First-principles data

Experimentally, AlCu3 (bcc, Im-3m) has a Young's modulus of 81.4 GPa (polycrystal, 873 K). We ran DFT (r2SCAN) on orthorhombic AlCu3 (Pmmm) and found that its D(E) averaged from about 0.2 eV below to about 0.2 eV above E_F is 0.273 states/eV per atom, its mean magnitude of the group velocity on the Fermi surface is 10.78 10⁵ m/s, its G_VRH is 46.50 GPa, its aggregate Young's modulus Y (VRH) is 126.4 GPa, its Voigt-Reuss-Hill Poisson ratio ν_VRH is 0.359 and its polycrystalline longitudinal sound velocity is 5.327 km/s. We ran hybrid DFT (HSE06) on PbZn5S4Te2 (Cm) (on the lattice of HgZn5S4Te2) and found that its calculated smallest valence-to-conduction band gap at the same k-point is 2.261 eV. We ran hybrid DFT (HSE06) on α-VIr (ε_[010] = +1.2%, uniaxial) (remark: without LO-TO splitting) and found that its highest phonon wavenumber at q = 0 (without LO–TO splitting) is 392 1/cm. When γ′-TiCo3 ((111)-plane biaxial strain: -3.6%) is calculated with MEAM (force field), the lowest zone-centre optic mode frequency (negative when imaginary) is 167.5 1/cm. When trigonal Cd2Hg3Zn3S8 (P3m1) is calculated with DFT-PBEsol, the volume is 22.8 Å³/atom. We ran DFT-PBEsol on zircon-type LuVO4 and found that its ΔE_f is -3.07 eV/atom. When tetragonal ZrCuAg (P4/nmm) is calculated with r2SCAN+SOC, the ΔE_f is -0.03 eV/atom. We ran DFT (r2SCAN) on monoclinic InBiS4 (P2/c) and found that its ΔE_f is -0.31 eV/atom. We ran PET-OMat-S (machine-learned potential) on tetragonal PbS2 (I4/mcm) and found that its volume is 24.2 Å³/atom. We ran DFT (LDA) on cubic ZrPtPdIn (F-43m) and found that its volume is 17.1 Å³/atom. When rhombohedral MgHg3ZnTe5 (R3m) is calculated with DFT-PBEsol, the volume is 32.9 Å³/atom. When monoclinic MoGeO2 (C2/m) is calculated with DFT (r2SCAN), the mean magnitude of the group velocity on the Fermi surface is 6.505 10⁵ m/s. We ran DFT-PBEsol on Tl3GaP4 (Pm) and found that its ΔE_f is 0.09 eV/atom. When trigonal SrPbTeO6 (P312) (strained +3% in shear between [0001] and [11-20]) is calculated with r2SCAN0, the calculated band-gap energy is 4.39 eV. When Rb2Na2HfTe4 (C222) (on the lattice of Cs2Na2HfTe4) is calculated with DFT-PBEsol (remark: without LO-TO splitting), the highest phonon wavenumber at q = 0 (without LO–TO splitting) is 216 1/cm. We ran DFT (r2SCAN) on monoclinic Ca3MoO6 (C2/m) and found that its ΔE_f is -2.93 eV/atom. When HgN2 (C2/m) is calculated with r2SCANh, the calculated smallest valence-to-conduction band gap at the same k-point is 1.604 eV. We ran SCAN on cubic CrFeCoSi (F-43m) and found that its D(E) averaged from about 0.2 eV below to about 0.2 eV above E_F is 0.500 states/eV per atom, its mean magnitude of the group velocity on the Fermi surface is 2.019 10⁵ m/s, its spin polarisation of the electronic states near the Fermi level is 99.98 % and its maximum spin magnetic moment on a single atom is 1.862 μB. We ran PBEsol+SOC on AlBPSb (P3m1) (+2% biaxial strain in the (0001) plane) and found that its volume is 20.0 Å³/atom. When triclinic CuAgZnSiSTe3 (P1) ((001)-plane biaxial strain: +1.6%) is calculated with MACE-MPA-0 (machine-learned potential), the volume is 27.0 Å³/atom. We ran DFT (r2SCAN) on Ti3Pt (Pm-3n) and found that its lowest zone-centre optic mode frequency (negative when imaginary) is 116.5 1/cm. We ran GFN1-xTB (tight binding) on rhombohedral InGa4P3As2 (R3m) (ε_[11-20] = +1.5%, uniaxial) and found that its volume is 23.6 Å³/atom. When monoclinic ZrTiTe4 (P2/m) is calculated with r2SCAN+D3(BJ), the shortest Te–neighbor distance in the first coordination shell is 2.786 Å and the maximum distance from Te to its first-shell neighbors is 2.880 Å. We ran HSE03 on orthorhombic MoWAu8 (Cmmm) and found that its calculated band-gap energy is 0.00 eV. We ran DFT (r2SCAN) on tetragonal Mg3BN3 (P4/mmm) (strained +1.2% in shear between [110] and [001]) and found that its nearest-neighbor distance averaged over all atoms is 1.749 Å, its shortest N–neighbor distance in the first coordination shell is 1.340 Å and its maximum distance from N to its first-shell neighbors is 2.176 Å. We ran optB88-vdW on Ca4Cd (P-1) and found that its D(E) averaged from about 0.4 eV below to about 0.4 eV above E_F is 1.021 states/eV per atom. Experiment gives unstrained CrSi2 (P6222) a smallest direct gap of 0.67 eV (optical absorption). We ran DFT-PBEsol on orthorhombic CrSi2 (Fddd) ((001)-plane biaxial strain: +1%) (remark: doubtful: the gap is so narrow that the bands may be crossed or inverted) and found that its calculated smallest valence-to-conduction band gap at the same k-point is 0.479 eV. We ran hybrid DFT (HSE06) on trigonal Co2Al2Ge (P-3m1) and found that its D(E) averaged from about 0.2 eV below to about 0.2 eV above E_F is 0.434 states/eV per atom, its G_VRH is 100.5 GPa, its aggregate Young's modulus Y (VRH) is 251.9 GPa, its elastic modulus C11 is 303.9 GPa, its elastic modulus C12 is 127.2 GPa and its elastic modulus C13 is 89.60 GPa. When rhombohedral K2BaSnI6 (R3) is calculated with DFT-PBEsol, the volume is 47.1 Å³/atom. We ran PET-OMat-S (machine-learned potential) on hexagonal Ta2Ti2MoP5 (P-6m2) and found that its ΔE_f is -0.91 eV/atom. We ran DFT (LDA) on tetragonal ZrAuRh (I4mm) and found that its D(E) averaged from about 0.2 eV below to about 0.2 eV above E_F is 0.639 states/eV per atom and its mean magnitude of the group velocity on the Fermi surface is 3.003 10⁵ m/s. When tetragonal MgHfN2 (I4_1/amd) is calculated with hybrid DFT (HSE06), the volume is 11.2 Å³/atom.